Simulation summary

crystal; symmetry; functional; remark; result
orthorhombic Li2B3O4F3; P212121; DFT (r2SCAN); signs depend on the cell's orientation; "ions' part of the Pockels coefficient (r52) -0.24 pm/V; ions' part of the Pockels coefficient (r63) -0.21 pm/V; ions' part of the Pockels coefficient (r41) -0.06 pm/V"
low kalsilite (KAlSiO4); -; DFT (r2SCAN); signs depend on the cell's orientation; "ions' part of the Pockels coefficient (r33) -0.63 pm/V; ions' part of the Pockels coefficient (r41) 0.22 pm/V; ions' part of the Pockels coefficient (r13) -0.12 pm/V; ions' part of the Pockels coefficient (r51) -0.17 pm/V"